Computed values

## Sc<sub>2</sub>InS (space group R-3m)
r²SCAN results
energy of the cheapest swap of two unlike atoms: 3.45 eV

## CaAu (space group Cmcm)
r²SCAN results
remark: another defect is cheaper
energy of the cheapest swap of two unlike atoms: 2.71 eV

## Mn<sub>3</sub>GeC (space group Pm-3m)
r²SCAN results
energy of the cheapest swap of two unlike atoms: 2.38 eV

## Mg2AsN3 (space group Cmc21)
r²SCAN results
energy of the cheapest swap of two unlike atoms: 3.71 eV

## samarium orthoantimonate (space group P2<sub>1</sub>/c)
r²SCAN results
energy of the cheapest swap of two unlike atoms: 2.89 eV

## Ta2Si (space group I4/mcm)
r²SCAN results
energy of the cheapest swap of two unlike atoms: 4.94 eV

## Bi<sub>2</sub>GeTe<sub>4</sub> (space group R-3m)
r²SCAN+rVV10 results
energy of the cheapest swap of two unlike atoms: 0.14 eV

## Sr<sub>3</sub>Fe<sub>2</sub>TeO<sub>9</sub> (space group C2/m), elements: metals
r²SCAN results
energy of the cheapest swap of two unlike atoms: 1.69 eV

## wurtzite-stannite Cu2CdGeS4 (space group Pmn21)
r²SCAN results
energy of the cheapest swap of two unlike atoms: 0.37 eV

## IrSbTe (space group P2<sub>1</sub>3)
r²SCAN results
energy of the cheapest swap of two unlike atoms: 0.15 eV

## SrCu2Sb2 (space group P4/nmm)
r²SCAN results
energy of the cheapest swap of two unlike atoms: 1.68 eV

## CoRu<sub>5</sub>Al<sub>6</sub> (space group Cmmm)
r²SCAN results
energy of the cheapest swap of two unlike atoms: 0.02 eV

## MgZr<sub>3</sub> (space group Pm-3m)
r²SCAN results
energy of the cheapest swap of two unlike atoms: 0.46 eV

## HgGeTe (space group P3m1)
r²SCAN+rVV10 results
energy of the cheapest swap of two unlike atoms: 0.51 eV

## D019 lanthanum trialuminide
r²SCAN results
energy of the cheapest swap of two unlike atoms: 3.78 eV

## LiAgGa (space group P6<sub>3</sub>/mmc)
r²SCAN results
energy of the cheapest swap of two unlike atoms: 0.04 eV

## KCaP (space group P4/nmm)
r²SCAN results
energy of the cheapest swap of two unlike atoms: 1.71 eV

## Fe3CoAl4 (space group I4/mmm), elements: metals
r²SCAN results
energy of the cheapest swap of two unlike atoms: -0.19 eV

## orthorhombic zinc germanium nitride, elements: metals
GGA-PBEsol results
energy of the cheapest swap of two unlike atoms: 1.82 eV

## Sc<sub>2</sub>Co<sub>3</sub>Be (space group R-3m)
r²SCAN results
energy of the cheapest swap of two unlike atoms: 0.25 eV

## Gd<sub>2</sub>Tl (space group P6<sub>3</sub>/mmc)
r²SCAN results
energy of the cheapest swap of two unlike atoms: 1.58 eV

## C14 HfAl2 (space group P63/mmc)
r²SCAN results
energy of the cheapest swap of two unlike atoms: 2.81 eV

## TiW<sub>8</sub> (space group R-3), elements: metals
r²SCAN results
energy of the cheapest swap of two unlike atoms: -0.03 eV

## LiGeSbTe3 (space group P3m1)
r²SCAN+rVV10 results
energy of the cheapest swap of two unlike atoms: -0.11 eV